First-principles data

Formula	Space group	Case	Theory	Electron affinity (EA) [eV]
AcOH	F-43m	(110) surface, 8.3 Å film	SCAN	0.7
BaBi₂O₆	Fddd, #70	(0 1 0) surface, film 8.1 angstroms in thickness	r2SCAN+rVV10	5.0
Ca₂AlGeAs	P2₁/m, #11	(0 1 0) surface, film 8.5 angstroms in thickness	HSEsol	3.0
NpSeO5	-	Sc substituting for Np in a sheet, 1 in 4	PBEsol+U+SOC	6.2
Hg₂SnSiAs₄	I4̄, #82	(1 0 0) surface, film 15.0 angstroms in thickness	r2SCAN	4.2
YScCTe	P6₃mc, #186	(112̄0) surface, film 5.5 angstroms in thickness	PBEsol	3.7
Rb2MgClBr3	Immm	(100) surface, 12.5 Å film	HSE12+SOC	1.7
SrMg₂As₂	P3̄m1, #164	(101̄1) surface, film 16.9 angstroms in thickness	rSCAN	2.3
InAl₄AsSb₄	R3m, #160	(112̄0) surface, film 8.7 angstroms in thickness	r2SCAN+D3(BJ)-ATM	4.0
RbLiZnO₂	C2/m, #12	(1 1 0) surface, film 12.7 angstroms in thickness	r2SCAN+D4	1.3
Ba2SiO2S2	P21/m	(010) surface, 12.1 Å film	PBEsol	2.3
MgSc₂SnO₆	-	(101̄0)-oriented film, around 9 Å in thickness, indices relative to the ordered structure's axes, outermost Sc exchanged for Ga	HISS	4.5
CdC₄N₂H₄Cl₂	C2/m, #12	(1 0 0) surface, film 11.5 angstroms in thickness	HSE06	3.5
CdHg₃S₂Te₂	R3m, #160	(112̄0) surface, film 4.4 angstroms in thickness	PBEsol	4.0
CaYCuTe₃	P2₁/m, #11	(0 1 0) surface, film 6.3 angstroms in thickness	r2SCAN	3.7
Cd2Hg3S3Se2	Imm2	(010) surface, 6.3 Å film	PBEsol	4.5